Simulation summary

formula, symmetry, system, functional, remark, result
monoclinic WMoO₆, No. 6, "neutral O-site vacancy (site 6 of 6), 32-atom supercell", rVV10, -, average outward movement of the atoms coordinating the defect site 0.487 Å; largest displacement magnitude among host-lattice atoms 0.514 Å
monoclinic Ge₄SOSeTe, No. 6, -, optB86b-vdW, doubtful: the cell and its end members may not have kept one structure, enthalpy of mixing ΔH_mix from the Pm end members Ge₄S₂SeTe and Ge₄O₂SeTe 33.55 meV/atom
monoclinic Os₃RuP₈, No. 12, -, PBE, doubtful: it includes the strain energy of another functional's geometry, enthalpy of mixing ΔH_mix from the Pnnm end members RuP₂ and OsP₂ -1.125 meV/atom
rhombohedral Sb₂Te₃, No. 166, "two-dimensional (2D) nanosheet, 3 ML", RPBE+D3, -, CBM depth below vacuum 4.18 eV
ferroelectric NaNO₂, -, "neutral native Na interstitial, 32-atom supercell", r2SCAN, -, total magnetization of the cell 1 μB; highest spin moment of any atom 0.203 μB
(001) monoclinic SnGeSi surface, No. 12, "slab thickness 10.7 Å, H-passivated", PBEsol, -, CBM depth below vacuum 4.03 eV
(001) cubic ReSTe surface, No. 216, slab thickness = 5.0 Å, PBEsol, -, vacuum work function 4.80 eV
GaAl3As3Sb, Cm, "(010) surface, 4.1 Å film", LDA, -, E_surf 0.68 J m-2